Simulation summary

NiIn2GeO6 [R3] by r2SCAN+U -> largest atomic moment 1.70 μB, magnetisation 0.00 T, lead of parallel spins over the best other order -2 meV per magnetic atom
ZrRh2Pt5Al4 [I4/mmm] by r2SCAN -> energy of formation -1.1 eV per atom
Cr3Zn [Pm-3n] by r2SCAN -> energy of formation 0.1 eV per atom
Ba8Mn4Ta2Sb2O23 [I-4m2] by r2SCAN -> density 6.99 g/cm³, cohesive energy 5.67 eV/atom, states at Fermi level 0.063 per eV per atom
Ba2CuZrN3 [P4/mmm] by r2SCAN -> energy of formation -1.0 eV per atom
Ni3Pd4 [I4/mmm], (105) surface by r2SCAN -> surface energy 1.6 J/m²
Lu2Zn2O5 [I4_1/a] by r2SCAN -> energy of formation -2.8 eV per atom
NiAl2O3(O2) [C2/c] by r2SCAN+U -> calculated least direct gap 3.16 eV